NiPt2IrMo4 [Amm2, No. 38] by r2SCAN -> formation energy -0.11 eV per atom
Rh8Ru [I4/mmm, No. 139], +2% biaxial strain in the (001) plane by vdW-DF3-opt1 -> density of states within about 0.2 eV of the Fermi level 1.185 states/eV per atom
Al2K2Se3S [Pm, No. 6] by TPSSh -> computed smallest direct gap 4.040 eV, median energy of the optical transitions 7.436 eV
PbPtSr [P213, No. 198] by MACE-MPA-0 (machine-learned potential) -> volume 30.2 Å³ per atom
K2SI3Br3 [Fmm2, No. 42] by mTASK -> onset of strong absorption (10 per μm) 2.008 eV, reflectance at 589 nm 32.92 %, refractive index at 589 nm 3.513, extinction coefficient at 589 nm 0.762, refractive index at 193 nm 1.272, extinction coefficient at 193 nm 0.000
Cu2Y2S [P-6m2, No. 187] by PBEsol -> density of states within about 0.2 eV of the Fermi level 0.597 states/eV per atom
Nb2BaNa2O7 [I4/mmm, No. 139] by TASK -> electron effective mass 0.49 electron masses
BaAl [P-1] by HSE06 -> density of states within about 0.2 eV of the Fermi level 0.490 states/eV per atom